First-principles data

GeVS2 (P63/mmc, #194) | r²SCAN | centre of gravity of the occupied S 3p states with respect to the Fermi energy -4.01 eV
AgSbTe2 (R-3m) | r2SCAN+rVV10 | centre of gravity of the occupied Te 5s states with respect to the Fermi energy -11.54 eV | n(Te 5p) per atom summed over filled states 4.4 | centre of gravity of the occupied Te 5p states with respect to the Fermi energy -3.14 eV
LaBi2Sb2 (Cmcm, #63) | r2SCAN+rVV10 | centre of gravity of the occupied Bi 6p states with respect to the Fermi energy -2.92 eV | n(Sb 5s) per atom summed over filled states 1.6 | centre of gravity of the occupied Sb 5s states with respect to the Fermi energy -9.15 eV | n(Sb 5p) per atom summed over filled states 3.4 | centre of gravity of the occupied Sb 5p states with respect to the Fermi energy -2.53 eV
CsAm2Cl8 (C2/m, #12) | r2SCAN+rVV10 | centre of gravity of the occupied Cl 3p states with respect to the Fermi energy -2.04 eV
AlV2Te4 (Fd-3m) | r2SCAN+rVV10 | centre of gravity of the occupied Te 5p states with respect to the Fermi energy -2.80 eV
Rb3MnSc3Te8 (R-3m) | r2SCAN+rVV10 | centre of gravity of the occupied Te 5s states with respect to the Fermi energy -10.50 eV | n(Te 5p) per atom summed over filled states 4.8 | centre of gravity of the occupied Te 5p states with respect to the Fermi energy -2.07 eV
Rb2Cu2ZrSe4 (C2/m, #12) | r2SCAN+rVV10 | centre of gravity of the occupied Se 4p states with respect to the Fermi energy -3.55 eV
La6SnP2Te3 (C2/m, #12) | r2SCAN+rVV10 | centre of gravity of the occupied Sn 5p states with respect to the Fermi energy -1.23 eV | n(P 3p) per atom summed over filled states 3.8 | centre of gravity of the occupied P 3p states with respect to the Fermi energy -2.58 eV | n(Te 5s) per atom summed over filled states 1.6 | centre of gravity of the occupied Te 5s states with respect to the Fermi energy -11.79 eV | n(Te 5p) per atom summed over filled states 4.4
Rb2MgU2Se6 (C2/m) | r2SCAN+rVV10 | centre of gravity of the occupied Se 4p states with respect to the Fermi energy -2.76 eV
Y8NiSe3S4 (R-3m, #166) | r²SCAN | centre of gravity of the occupied S 3p states with respect to the Fermi energy -5.27 eV
Cu2SbBr6 (C2/m) | r2SCAN+U+rVV10 | centre of gravity of the occupied Br 4p states with respect to the Fermi energy -2.51 eV
CoInTaSe3 (P21/m) | r²SCAN | centre of gravity of the occupied Ta 5d states with respect to the Fermi energy -3.59 eV | n(Se 4p) per atom summed over filled states 4.5 | centre of gravity of the occupied Se 4p states with respect to the Fermi energy -4.18 eV